Calculated properties

According to r²SCAN+rVV10, the etch step *AsH + HBr(g) → Br (on 1 Ga) + *AsH-H (HBr splitting its H-Br bond) on GaAs(110) with one OH on each top Ga and one H on each top As (A = 1.35 nm² per surface cell) (remark: the saddle may be that of another motion; the surface is metastable, as it has a lower form) has a As-H distance at the transition state (a bond that the reaction forms) of 3.43 Å, a Br-H distance at the transition state (a bond that the reaction breaks) of 1.43 Å and a lower bound on the transition state's imaginary frequency of 36 cm-1.